Computed values

Formula & Symmetry & Theory & Result \\
\hline
HfZrCS & P6$_3$mc & DFT-r2SCAN & width of hyperbolic range 0.00 eV; mean interband ε2 from 800 to 2500 nm 34 \\
YGaO$_3$ & R-3c & r²SCAN shifted to the HSE06 gap & onset of direct absorption at 1 per μm 5.95 eV; calculated onset above band gap 0.03 eV; onset of direct absorption at 10 per μm 6.76 eV; direct absorption at 589 nm 0.00 per μm; efficiency of an ideal solar cell 0.5 μm thick by direct absorption 0.0 % \\
Sr$_2$Pt$_2$Si & C2/c & DFT-r2SCAN & absorption of a small sphere in water (400 to 700 nm) 22 μm²/μm³; absorption of a small sphere in water (700 to 1350 nm) 4.5 μm²/μm³ \\
BaNiAl$_4$ & Pmma & DFT-r2SCAN & plasma frequency 3.13 eV; rms Fermi velocity 5.11 ×10⁵ m/s; resistivity times mean free path 27.2 ×10⁻¹⁶ Ω m²; lowest plasma frequency 3.00 eV; highest plasma frequency 3.20 eV; resistivity times mean free path along best axis 24.9 ×10⁻¹⁶ Ω m² \\